NbWSe$_{4}$ in C2/m, monoclinic, 2D sheet, 1-layer slab; PBE+D3(BJ); ΔE$_{f}$ -0.57 eV/atom
Bi$_{2}$Sb$_{2}$Se$_{3}$STe$_{2}$ in Pm, monoclinic; PET-MAD-S 1.6+D3(BJ) (machine-learned potential); ΔE$_{f}$ -0.28 eV/atom
FeGa2S4 in P-3m1, sheet, 1 layer; rev-vdW-DF2; ΔE$_{f}$ -0.60 eV/atom
Lu$_{2}$SO$_{2}$ in Ima2, orthorhombic; r²SCAN; ΔE$_{f}$ -3.28 eV/atom
HfTiN in Cmmm, orthorhombic; PET-OMat-S (machine-learned potential); ΔE$_{f}$ -1.33 eV/atom
Sr$_{4}$Al$_{3}$InSn$_{4}$ in P3m1, trigonal; r²SCAN; ΔE$_{f}$ -0.55 eV/atom
IrPtGeSi in P2$_{1}$/m, monoclinic; GGA-PBEsol; ΔE$_{f}$ -0.63 eV/atom
TiSiO$_{4}$ in P2, monoclinic; GGA-PBE (remark: doubtful: it includes the strain energy of another functional's geometry); ΔE$_{f}$ -2.83 eV/atom
Ru3RhCo2Al6 in P2/m; GGA-PBE (remark: doubtful: it includes the strain energy of another functional's geometry); ΔE$_{f}$ -0.69 eV/atom
Cd$_{5}$ZnP$_{2}$Bi$_{2}$ in Cmmm, orthorhombic; GGA-PBEsol; ΔE$_{f}$ 0.13 eV/atom
Sr$_{2}$Pb$_{3}$ in P4/mbm, tetragonal; GGA-PBEsol (remark: doubtful: it includes the strain energy of another functional's geometry); ΔE$_{f}$ -0.48 eV/atom
YPt5 in P6/mmm; r²SCAN (remark: doubtful: it includes the strain energy of another functional's geometry); ΔE$_{f}$ -0.75 eV/atom
In$_{2}$GaAsP$_{2}$ in Cc, monoclinic; PET-MAD-S 1.6 (machine-learned potential); ΔE$_{f}$ -0.40 eV/atom
LaThW2B8 in Amm2; revTPSS (remark: doubtful: it includes the strain energy of another functional's geometry); ΔE$_{f}$ -0.56 eV/atom
VCrF$_{6}$ in R-3, rhombohedral; r²SCAN; ΔE$_{f}$ -3.18 eV/atom
K4AgAuP2 in C2/m; GGA-PBEsol; ΔE$_{f}$ -0.41 eV/atom
In2SiS in R3m; PET-OMAD-S (machine-learned potential); ΔE$_{f}$ -0.09 eV/atom
TaVO5 in P2/m; GGA-PBE; ΔE$_{f}$ -2.54 eV/atom
CdZnTe$_{2}$ in P3m1, trigonal; r²SCAN; ΔE$_{f}$ -0.54 eV/atom
HfZrSi$_{4}$ in Amm2, orthorhombic; GGA-PBE; ΔE$_{f}$ -0.61 eV/atom
CrNbSe4 in Pmn21, sheet, 1 layer; rev-vdW-DF2; ΔE$_{f}$ -0.56 eV/atom
Ti5C2N3 in C2/m; GGA-PBE; ΔE$_{f}$ -1.42 eV/atom
Sn$_{3}$Sb$_{2}$As in Immm, orthorhombic; GGA-PBE; ΔE$_{f}$ 0.00 eV/atom
WMoTe4 in Pmmn; GGA-PBE (remark: doubtful: it includes the strain energy of another functional's geometry); ΔE$_{f}$ -0.16 eV/atom